Simulation summary

Au (gold) (No. 225), unsupported 0.71-nm-thick nanosheet with (111) faces, made, number of atomic layers N = 3 by r2SCAN (remark: not checked against measurements) => excess energy over the bulk crystal (0 K) 0.270 eV/atom, excess energy per nominal surface area (0 K) 0.88 J/m²
the aqueous oxidation of the Si-H bond of Si(OH)3-H by H2O2, 3 further explicit waters, etchant at 1 mol/L, multistep oxidation by ωB97M-V/SMD//B3LYP-D4 (remark: this method missed its lab check) => gas-phase electronic part of the Gibbs energy barrier at 25 °C 8.3 kJ/mol, continuum solvation part of the Gibbs energy barrier at 25 °C 59.0 kJ/mol, zero-point part of the Gibbs energy barrier at 25 °C 4.5 kJ/mol, thermal enthalpy part of the Gibbs energy barrier at 25 °C -6.1 kJ/mol, entropic (-TΔS) part of the Gibbs energy barrier at 25 °C 62.6 kJ/mol
the reactant complex of the gas-phase protolysis AlH(CH3)2 + CH3OH → Al(CH3O)(CH3)2 + H2, singlet by ωB97M-V//ωB97X-D3(BJ) (remark: not checked against measurements) => enthalpy at 298 K relative to the separated reactants -83.2 kJ/mol
the reaction SiFI3* → SiI3* + F* on Si-terminated C49-TiSi2(021) (axes a < c < b) by rev-vdW-DF2 (remark: this method missed its lab check; the path may rise further; only an estimate, as no saddle converged; the top lies below the separated reactants or products) => activation barrier from the adsorbed reactant -0.05 eV, energy of the transition state relative to the gas-phase reactant -0.63 eV
near-interface oxygen vacancy in a-HfO2/a-SiO2, 2.7 Å into the amorphous HfO2 from interface 1, total charge +1, reaction: H in the O vacancy → the vacancy + H on a nearby anion by HSE06 + transition-state theory with a kT/h prefactor (remark: one path at one site in one model; not checked against measurements) => log10 of the zero-point-corrected forward rate per second (at 125 °C) -27.1, log10 of the zero-point-corrected forward rate per second (at 400 °C) -10.5, log10 of the zero-point-corrected reverse rate per second (at 125 °C) 9.9, log10 of the zero-point-corrected reverse rate per second (at 400 °C) 11.4
quartz (silicon dioxide) (No. 154), substitutional C impurity at the O site paired with a F interstitial defect, charge +1, C1 symmetry, local vibrational mode: the highest of 2, mainly a stretch of F-C by HSE06 at r²SCAN's lattice (remark: its lab check passed, but had no case like this) => harmonic wavenumber 1434 cm-1
rock salt Al0.67Sc0.33N with Lu on 4.17% of the cation sites, stress-free, one quasi-random Al30Sc16Lu2N48 cell by r²SCAN+rVV10 => volume per cation site 19.16 Å³
gaseous H2NO⁻, singlet, anion of: aminoxyl radical by ωB97X-D3(BJ) => Hirshfeld charge on the N atom -0.38 e, Hirshfeld charge on the O atom -0.69 e, Hirshfeld charge on each H atom 0.04 e
Al3Zr4 (No. 191), Zr vacancy, crystallographic Zr site with multiplicity 2 and Wyckoff letter e by r²SCAN + defect scattering theory (remark: not checked against measurements) => residual resistivity in the dilute limit (averaged over directions) 37.5 μΩ cm per at.%, residual resistivity in the dilute limit (along a) 45.8 μΩ cm per at.%, residual resistivity in the dilute limit (along c) 20.8 μΩ cm per at.%
Si (silicon), substitutional Al paired with a H interstitial defect, most favourable atomic arrangement for each defect charge by HSE06 => relaxation volume (charge 0) 12.2 Å³, slope of the formation energy with tensile biaxial strain in the (001) plane (charge 0, minimum over orientations) -98 meV/%, slope of the formation energy with tensile biaxial strain in the (001) plane (charge 0, maximum over orientations) -85 meV/%, slope of the formation energy with tensile strain under uniaxial stress along [110] (charge 0, minimum over orientations) -52 meV/%, slope of the formation energy with tensile strain under uniaxial stress along [110] (charge 0, maximum over orientations) -36 meV/%
gas-phase dissociative ionization e⁻ + Rh(NMe2) → Rh⁺ + NMe2 + 2 e⁻ by CCSD(T)//ωB97X-D3(BJ) (remark: not checked against measurements; an atom's spin-orbit lowering may be too small) => thermochemical threshold energy at 0 K 9.70 eV
wurtzite Al0.83Sc0.17N with Y on 12.5% of the cation sites, stress-free, one quasi-random Al34Sc8Y6N48 cell, single domain by PBEsol (remark: the same calculation in r2SCAN+rVV10 missed its lab check) => piezoelectric constant d33 21.4 pm/V, piezoelectric constant d31 -8.2 pm/V, piezoelectric constant d15 -3.5 pm/V, piezoelectric constant d33,f of a clamped film (along c) 11.58 pm/V
the transition state of the gas-phase ligand exchange TiF4 + Al(C2H5)3 → Ti(C2H5)F3 + Al(C2H5)2F, singlet path, step 2 of 2 by ωB97X-D3(BJ) => Ti-F distance (bond that the reaction breaks) 2.19 Å, Ti-F Mayer bond order (bond that the reaction breaks) 0.26, Al-C distance (bond that the reaction breaks) 2.99 Å, Al-C Mayer bond order (bond that the reaction breaks) 0.03, Ti-C distance (bond that the reaction forms) 2.09 Å, Ti-C Mayer bond order (bond that the reaction forms) 1.04
Ni6Mo2P3 (No. 59), DFT-r2SCAN optimised structure, a0 < c0 < b0 by HSE06 + Boltzmann transport with a constant mean free path (remark: not checked against measurements) => transverse orbital magnetoresistance Δρ/ρ (averaged over three axes, with field times mean free path at 100 T nm) 2.7 %, transverse orbital magnetoresistance Δρ/ρ (averaged over three axes, with field times mean free path at 1000 T nm) 61 %, longitudinal orbital magnetoresistance Δρ/ρ (averaged over three axes, with field times mean free path at 100 T nm) 1.3 %, longitudinal orbital magnetoresistance Δρ/ρ (averaged over three axes, with field times mean free path at 1000 T nm) 22 %
bond cleavage in isolated Zn(CF3)2⁻ giving Zn(CF3)⁻ + CF3 by ωB97M-V//ωB97X-D3(BJ) (remark: not checked against measurements) => dissociation energy at 0 K 2.34 eV
gas-phase electron–CuFCl collision process yielding the CuCl⁺ fragment ion, a neutral F atom and 2 free electrons by ωB97M-V//ωB97X-D3(BJ) (remark: not checked against measurements) => thermochemical threshold energy at 0 K 13.35 eV